Simulation summary

r²SCAN predicts that TiN on 1.8 nm HfO2 and 0.7 nm SiO2, cap plane with 1 Al and 1 Ti, oxygen plane with 3 vacant, contact plane with 4 vacant has a gate-source threshold voltage of 0.631 V, a log₁₀ of the gate dielectric leakage of -5.84 A/cm² and an effective work function (EWF) of 4.83 eV.

LDA predicts that the high-k/metal gate stack of MoC over 1.9 nm HfO₂ over 0.7 nm SiO₂ with 3 N incorporated in the oxygen plane and 4 Al in the contact plane has a gate-source threshold voltage of -0.493 V, a log₁₀ of the gate dielectric leakage of -0.897 A/cm², an effective work function (EWF) of 3.71 eV and an interface separation work (W_sep) of 6.67 J/m².